Computed values

Task: estimate the HSE06-D3(BJ)//r2SCAN+rVV10 result for the reaction Y* + 3 Hacnac(g) → Y vacancy holding 3 H + Y(acnac)3(g) (acnac = 4-iminopent-2-en-2-olate) at a top Y atom (originally bonded to 5 O) on pristine bixbyite Y2O3(111) surface (in-plane supercell area: 1.94 nm2) (remark: r2SCAN+rVV10 missed its lab check on which materials etch).
Answer: energy of the overall reaction per atom removed -0.51 eV

Q: What does DFT-r2SCAN give for an unsaturated bond on a Ge atom bonded to three O atoms, close to the interface of GeO2 on Ge(001) (3.7 Å into the amorphous GeO2 from interface 2, total charge 0, reaction: Ge-H + HCl → Ge-Cl + H2) (remark: one path at one site in one model; an end point may not be fully relaxed; the reactants have a lower arrangement; only H's modes are counted; not checked against measurements)?
A: The ΔE_ZPE‡ (forward, H) is -0.090 eV, the ΔZPE of the forward barrier for D is -0.063 eV, the zero-point shift of the backward barrier, protium is -0.031 eV, the zero-point energy correction to the reverse barrier for deuterium is -0.022 eV, the reaction-energy shift from zero-point motion for ¹H is -0.058 eV and the zero-point energy contribution to ΔE of reaction, with deuterium is -0.041 eV.

Q: What does rev-vdW-DF2 give for the reaction SiH3CH3* → CH3* + SiH3* on Si-terminated tetragonal MoSi2(112) precovered with 3.6 (Cp) per nm² (periodic surface cell of 1.65 square nanometres) (remark: this method missed its lab check on clean surfaces' barriers; the layer rearranges into a higher form than its reference, and a lower one may exist; the barrier may be too high, as the path starts above the reactants' lowest state; the search may have missed a lower arrangement of the layer)?
A: The activation energy of the reverse reaction from the separately adsorbed products is 2.56 eV.

Task: estimate the DFT-r2SCAN result for F_O in amorphous Ga-Zn oxide (Ga:Zn = 2:1) (q = -1 (F⁻, two electrons trapped nearby), F–Ga bond 1.91 Å, F–Zn bond 2.06 Å) (remark: a learned potential made the glass).
Answer: harmonic frequency of the defect's highest localized mode with the host clamped 417 cm-1 and Bader charge on that F atom -0.80 e

Task: estimate the DFT-HSE06 result for a F–F defect pair (F_O–F_O) in α-aluminum(III) oxide (charge -1, spin 1/2, about C1 symmetry, nucleus: Al with 5 O at 1.84 to 2.06 Å, 2.61 Å from the atom with the most spin) (remark: this charge is never the stable one).
Answer: e²qQ/h of ²⁷Al -8.77 MHz, EFG asymmetry parameter η 0.61, net spin within the atom's Voronoi cell 0.205 electrons, s contribution to the site's PAW-sphere spin magnetisation 0.058 electrons, integrated p spin density inside the atomic PAW sphere 0.050 electrons and integrated d spin density inside the atomic PAW sphere 0.014 electrons

Task: estimate the LDA on PBEsol geometries result for Ru36Al24N40 in the amorphous state (quenched from the melt) (remark: some light atoms bonded to each other; its elements have begun to separate, so it may depend on the cell's size; a learned potential made the glass).
Answer: density of states at the Fermi level 0.47 states/(eV atom)

Q: What does binary-encounter-Bethe (BEB) theory on G0W0 levels//ωB97X-D3(BJ) give for gaseous AlMe(OSiH3) (name: methyl(siloxo)aluminium) (remark: not checked against measurements)?
A: The total cross section for ionization by electron impact at 8 eV is 0.0296 Å², the total cross section for ionization by electron impact at 10 eV is 0.363 Å², the total cross section for ionization by electron impact at 12 eV is 0.784 Å², the total cross section for ionization by electron impact at 15 eV is 2.26 Å², the total cross section for ionization by electron impact at 20 eV is 5.26 Å² and the total cross section for ionization by electron impact at 30 eV is 9.18 Å².

Task: estimate the DFT-PBEsol result for the A-B-A-B sequence of close-packed steps on the (0001)-oriented surface of hexagonal elemental ruthenium (Ru) [P6_3/mmc, hexagonal] (one-layer steps of two kinds in turn on the unreconstructed vicinal (01-19), 10.5 Å terraces, for the Ru atom having 10 neighbours within 3.15 Å).
Answer: outward displacement from the bulk position normal to the vicinal surface 0.01 Å, average bond length change relative to bulk -0.2 % and centre of the occupied d band (ε_d − E_F) -2.84 eV

Task: estimate the DFT-r2SCAN result for Au replacing Y (Au_Y) in rhombohedral yttrium oxide fluoride.
Answer: shortest Au–O bond length, q = 0 1.94 Å, off-centre displacement of the Au atom at charge 0 0.99 Å, shortest Au–O bond length, q = -1 2.04 Å, off-centre displacement of the Au atom at charge -1 0.88 Å, shortest Au–O bond length, q = -2 2.03 Å and off-centre displacement of the Au atom at charge -2 0.92 Å

Task: estimate the DFT-PBEsol result for the band of the O-H stretch of weakly hydrogen-bonded OH bonded to Hf and Si (one mode per cell) at the reacting site after the step B-O-H* + HfCl4 → B-O-HfCl3* + HCl (earlier: BCl3 binds at O-H and loses Cl as HCl, then H2O replaces the grafted group's Cl with OH, releasing HCl (twice)) on α-cristobalite SiO2(101) slab bearing 4.9 single silanols (≡Si-OH) per square nanometer of surface (slab model with a cell area of 1.6 nm²) (remark: the product may have lower forms).
Answer: avg. bond length (stretching bonds) 0.990 Å

Task: estimate the HSE06 on r2SCAN geometries result for an O atom (bonded to 2 In and 1 Ga; 2.96 Å from the defect) (the lower in coupling of 2 such) at interstitial H (charge -1; as H on metal; nearest metals In at 1.8 Å, In at 2.0 Å, Ga at 3.1 Å, Ga at 3.5 Å and Ga at 3.7 Å) in amorphous InGaO_x (In/Ga = 1/1) (remark: such values missed their lab check; a learned potential made the glass; usually not the lowest form at this charge; the sign means little, as η is near 1).
Answer: nuclear quadrupole coupling constant C_Q of ¹⁷O 3.01 MHz

Task: estimate the RPBE on r2SCAN geometries result for Os dissolved in hexagonal dipalladium silicide (Pd2Si) [P-62m, hexagonal] (Δμ_i ≤ 0 and vacancy E_f ≥ 0 as the only bounds on the rich limits, no limits from other compounds) (remark: not checked against measurements; this route is in doubt).
Answer: activation energy for interstitial diffusion at equilibrium under Pd-rich conditions, referenced to the most stable site 2.29 eV and activation energy for interstitial diffusion at equilibrium under Si-rich conditions, referenced to the most stable site 3.28 eV

Task: estimate the DFT-r2SCAN result for an O atom (bonded to 1 In, 1 Ga and 1 Zn; 2.89 Å from the defect) at an O vacancy holding one H (charge -1; as H on metal; the missing O was bonded to 2 In, 1 Ga and 1 Zn; nearest metals In at 1.8 Å, In at 2.2 Å, Ga at 2.4 Å, Zn at 2.8 Å and Zn at 3.4 Å) in amorphous In-Ga-Zn oxide (In:Ga:Zn = 2:1:3) (remark: such values missed their lab check; a learned potential made the glass; it may ionize in a larger cell; metals trap two of the electrons, and in HSE06 such forms are almost never as stable as charge +1; includes a lasting rearrangement of the glass).
Answer: nuclear quadrupole coupling constant C_Q of ¹⁷O -2.26 MHz and EFG asymmetry parameter η 0.45

Q: What does rev-vdW-DF2 give for CH adsorbed on Ni/Si-terminated NiSi(111) precovered with 13.0 O per nm² (1.16 nm² cell) (remark: the surface itself rearranges; the layer rearranges into a lower form than its reference; the layer has a lower arrangement that the search missed; may include a further rebuilding of the surface)?
A: The shortest C-Si distance (adsorbate C, surface Si) is 1.80 Å, the shortest C-Ni distance (adsorbate C, surface Ni) is 2.01 Å and the C-H bond length of the adsorbed species is 1.10 Å.

Q: What does r2SCAN ΔSCF on r2SCAN+rVV10 geometries give for a surface Mo atom (bonded to 10 Mo, and to O of the adsorbate; 0.1 Å above the adsorbate-free surface's top heavy atom; one of 4 alike) beside intact adsorbed Ti(OiPr)4 on clean Mo(110) (adsorbed at an areal density of 0.65/nm²) (remark: its lab check passed, but had no case like this)?
A: The Mo 3d5/2 BE (vs. E_F, one-point calibration to experiment) is 227.78 eV, the Mo 3d5/2 BE shift from the substrate signal is -0.12 eV, the initial-state term of ΔE_B(Mo 3d5/2) relative to the substrate line is 0.05 eV and the relaxation contribution to the Mo 3d5/2 chemical shift with respect to the substrate peak is -0.17 eV.

Q: What does LC-ωPBE-D3(BJ)/SMD//B3LYP-D4 give for the cleavage of the W–O bond by HF in water for the WO2(OH)-OWO2OH cluster model of WO3 (no additional explicit waters, 1 M etchant, path with the incoming group binding the metal first) (remark: this method missed its lab check; includes the metal's uptake of water; the metal may hold too few waters; forms with a further bridge, which can be much lower, were left out)?
A: The free energy of the pre-reaction complex with respect to the isolated reactants at 25 °C is 10.0 kJ/mol, the Gibbs energy of activation for TS1 measured from the separated reactants (W-F formation and H transfer, 25 °C) is 21.8 kJ/mol, the relative free energy of the pre-cleavage intermediate carrying a new non-aqua ligand on the metal (25 °C, sum of isolated reactants set to zero) is -34.5 kJ/mol, the free energy of the second transition state (W–O bond breaking) relative to the isolated reactants at 25 °C is 12.0 kJ/mol and the ΔG_PC relative to isolated reactants (T = 25 °C) is 4.6 kJ/mol.

Q: What does r2SCAN+rVV10 give for a wurtzite Al0.67Sc0.33N(0001) thin-film capacitor with its top and bottom Pt(111) electrodes shorted together (8 cation planes thick, ordered alloy with zigzag chains of the rarer cation, fcc Pt strained to fit the film, abrupt single-domain model, with Hf in place of all the outermost cations at its top interface, polarized away from the top interface, at the interface that the polarization points toward) (remark: not checked against measurements)?
A: The number of contacts per unit area between film Al and electrode Pt atoms is 14.5 per nm², the smallest interatomic separation between film-side Al and electrode-side Pt is 2.52 Å, the average contact length d_avg from aluminum in the film to platinum in the electrode is 2.77 Å, the number of contacts per unit area between film Sc and electrode Pt atoms is 14.5 per nm², the smallest interatomic separation between film-side Sc and electrode-side Pt is 2.67 Å and the average contact length d_avg from scandium in the film to platinum in the electrode is 3.15 Å.

Task: estimate the ωB97M-V/SMD//B3LYP-D4 result for aqueous SiF3-BH3⁻ (dash indicates the target bond, before onset of attack) (remark: continuum solvation is poor at so high a charge).
Answer: Wiberg index of the scissile Si–B bond to the leaving group 1, partial charge on the central Si from IAO population analysis 1.78 e, IAO-derived partial atomic charge on the B being displaced -0.82 e, E(HOMO) -9.760 eV and ε_LUMO (orbital may be diffuse) 0.882 eV

Task: estimate the DFT-HSE06 result for a C–vacancy defect pair (C_B–V_B) in zinc-blende boron nitride (charge +1, spin 3/2, about Cs symmetry, nucleus: B with 4 N at 1.52 to 1.59 Å, 4.08 Å from the atom with the most spin, mean of 2 alike) (remark: in a test radical the isotropic part was over 25% off the all-electron value).
Answer: smallest-magnitude principal value of the ¹¹B hyperfine tensor -4.50 MHz, intermediate-magnitude principal value of A(¹¹B) -7.35 MHz, boron-11 HFC principal value (largest in magnitude) -8.01 MHz and core polarisation term of the ¹¹B isotropic HFCC 0.61 MHz

Q: What does HSE06 on r2SCAN geometries give for an In atom (bonded to 5 O at 2.03 to 2.26 Å) in amorphous InZnO_x (In/Zn = 5/1) (melt-quench model no. 6, without defects) (remark: such values missed their lab check, which had only other elements; a learned potential made the glass)?
A: The ¹¹⁵In quadrupole coupling C_Q (eQV_zz/h) is 159 MHz.

Q: What does DFT-r2SCAN give for Mn replacing Si (Mn_Si) in orthorhombic iridium monosilicide (IrSi) [Pnma, orthorhombic] (Δμ_i ≤ 0 and vacancy E_f ≥ 0 as the only bounds on the rich limits, no limits from other compounds) (remark: not checked against measurements)?
A: The Mn impurity formation energy in the Ir-rich limit, referenced to bulk Mn is 0.35 eV and the Mn impurity formation energy in the Si-rich limit, referenced to bulk Mn is 1.81 eV.

Task: estimate the r2SCAN ΔSCF on HSE06 geometries result for a Si atom (bonded to 3 Si at 2.34 to 2.35 Å and 1 Ge at 2.41 Å; 2.4 Å from the defect's centre; 7.5 Å into the Si0.75Ge0.25 from the interface) at interstitial H (charge -1; 8.7 Å into the Si0.75Ge0.25 from the interface) in a stack of SiO2 on Si0.75Ge0.25(001) strained to Si (remark: atoms' shifts narrowly missed their lab check; one small model of the interface; the alloy is an ordered stand-in; the frozen core made Si's shifts 12% too large in test molecules).
Answer: Si 2p binding energy shift with respect to the same atom without the defect -0.40 eV

Task: estimate the one-shot HSE06 on r2SCAN+rVV10 orbitals and geometries result for a substrate-free HfO2 film 6 cation layers thick, cut parallel to the (100) plane of the antipolar Pbca crystal (orientation given for a 10.0 × 5.2 × 5.0 Å bulk cell, each surface carrying 1 adsorbed HF per 26 Å²) (remark: not checked against measurements; the bare film is only metastable).
Answer: adsorption energy per HF relative to the bare film (negative if favorable) -2.307 eV

Q: What does HSE06 on r2SCAN geometries give for B in an interstitial site at the C core of the sessile vacancy-type Frank partial in hexagonal carborundum (SiC) [P6_3mc, hexagonal] (4H polytype, b = 1/4[0001], ξ along ⟨11-20⟩, faulted (0001) plane, lowest-energy core among those searched, 12.3 Å line length per defect) (remark: not checked against measurements)?
A: The stable q (core site, E_F − E_V = E_g/2) is 0.00 e, the ground-state charge of the defect in bulk material away from the dislocation, E_F at the middle of the band gap is 1 e, the charge transition level ε(+2/0) at the dislocation core, relative to the bulk VBM is 1.04 eV, the charge transition level ε(+3/+2) in the bulk, relative to the VBM is 1.02 eV, the charge transition level ε(+2/+1) in the bulk, relative to the VBM is 1.48 eV and the charge transition level ε(+1/-1) in the bulk, relative to the VBM is 2.61 eV.